Calculated properties

According to r²SCAN+rVV10, K3Na3PbI8 [R-3m] has a Bader volume averaged over K sites of 22.4 Å³, a Bader volume averaged over Na sites of 10.4 Å³, a Bader volume averaged over Pb sites of 27.1 Å³ and a Bader volume averaged over I sites of 57.3 Å³.

According to r2SCAN, hexagonal barium magnesium germanide (BaMgGe) [P6$_3$/mmc] has a Bader volume averaged over Ba sites of 30.6 Å³, a Bader volume averaged over Mg sites of 10.7 Å³ and a Bader volume averaged over Ge sites of 51.5 Å³.

According to r2SCAN, tetragonal yttrium manganese rhodium phosphide (Y$_2$MnRh$_4$P$_3$) [P$\bar{4}$m2] has a Bader volume averaged over Y sites of 14.4 Å³, a Bader volume averaged over Mn sites of 11.5 Å³, a Bader volume averaged over Rh sites of 17.9 Å³ and a Bader volume averaged over P sites of 16.2 Å³.

According to r2SCAN, orthorhombic silver cadmium vanadium oxide (AgCdVO$_4$) [Pnma] has a Bader volume averaged over Ag sites of 18.3 Å³, a Bader volume averaged over Cd sites of 14.2 Å³, a Bader volume averaged over V sites of 7.3 Å³ and a Bader volume averaged over O sites of 13.5 Å³.